Calculated properties

We ran SevenNet-l3i5 (machine-learned potential) on ordered Cs0.25Rb0.25K0.5CaBi (No. 107) and found that its volume is 43 Å3/atom.
When ordered PbZn2S0.5Se2.5 (No. 156) is calculated with DFT-r2SCAN, the volume is 26 Å3/atom.